{"compound": "WVS4", "space_group": "No. 187", "method": "optB86b-vdW", "N(E) within ~0.2 eV of E_F [states/eV per atom]": 0.344, "spin polarisation of the electronic states near the Fermi level [%]": -33.13, "maximum local spin moment [μ_B]": 0.645}